DFT results

PBEsol gives Sc₈C₂N₃ (C2/m) a formation energy of -1.2 eV/atom.
vdW-DF3-opt1 predicts that Mg3Pd2In (P4/mmm) (remark: doubtful: it includes the strain energy of another functional's geometry) has a formation energy of -0.5 eV/atom.
GAM predicts that SrYSb (I4/mmm) has a formation energy of -0.5 eV/atom.
HSE06 predicts that La₃PdGe₃ (Imm2) (remark: doubtful: it includes the strain energy of another functional's geometry) has a formation energy of -1.0 eV/atom.
r2SCAN predicts that SrZrPt₂ (P4/mmm) has a formation energy of -1.0 eV/atom.
AM05 gives TiNi₂Si₃ (I4/mmm) (remark: doubtful: it includes the strain energy of another functional's geometry) a formation energy of -0.6 eV/atom.
vdW-DF2 gives Sn₂PtSe₆ (P3̄1m) a formation energy of -0.3 eV/atom.
PBEsol gives Nb₃WRh₄Ni₈ (I4/mmm) a formation energy of -0.3 eV/atom.
PBEsol gives Ba2AuO2I (R-3m) a formation energy of -2.0 eV/atom.
PBEsol predicts that Mg₄BeZnS₄Se₂ (Amm2) has a formation energy of -1.0 eV/atom.
SevenNet-0 (machine-learned potential) predicts that VMo₄Ir₅ (P4/mmm) has a formation energy of -0.4 eV/atom.
PBEsol predicts that Fr2NiCl6 (Fm-3m) has a formation energy of -1.2 eV/atom.
r2SCAN gives HfNi₂As₂ (P3̄m1) a formation energy of -0.6 eV/atom.
r2SCAN+D3(BJ) gives a 2D sheet of ordered W₀.₄Mo₀.₆S₀.₄Se₁.₆ (Cm) (1-layer-thick film) a formation energy of -0.7 eV/atom.
r2SCAN+rVV10 predicts that Cr3TeSe8 (P-3m1) (remark: doubtful: it includes the strain energy of another functional's geometry) has a formation energy of -0.5 eV/atom.
HSE06 gives Co₃Si₃Ge (Cm) a formation energy of 0.0 eV/atom.